Calculated properties

O interstitial in low-density amorphous InGaZnO4 (4.75 g/cm³), at a site where it rests at charge 0 as a peroxide ion, with O bonded to Ga at 1.90 Å, In at 2.28 Å, and O bonded to Zn at 2.15 Å, In at 2.25 Å, In at 2.26 Å by DD-PBE0 (remark: a learned potential made the glass; not checked against measurements, and a related check on crystals missed; a single hole may be bound too weakly; one site in one model; includes a lasting rearrangement of the glass) → (1−/2−) thermodynamic transition level below the conduction band edge 2.14 eV, (1−/2−) thermodynamic transition level above the valence band edge 2.01 eV